At the GGA-PBEsol level, Sr2AgAs (#225) shows a vL (polycrystal) of 3.801 km/s, a polycrystalline transverse sound velocity of 2.245 km/s and a Debye temperature ΘD from the average sound velocity of 246.7 K.
At the PET-MAD-S 1.6 (machine-learned potential) level, Ra2ZrSnO6 (Fm-3m) shows a vL (polycrystal) of 5.630 km/s, a polycrystalline transverse sound velocity of 3.279 km/s and a Debye temperature ΘD from the average sound velocity of 436.3 K.
According to GGA-PBEsol, Ba9Te2Se (#12) has a vL (polycrystal) of 2.171 km/s, a polycrystalline transverse sound velocity of 1.123 km/s and a Debye temperature ΘD from the average sound velocity of 99.59 K.
According to PET-OMAD-S (machine-learned potential), TiRuNiAl (#216) has a vL (polycrystal) of 5.668 km/s, a polycrystalline transverse sound velocity of 2.259 km/s and a Debye temperature ΘD from the average sound velocity of 323.6 K.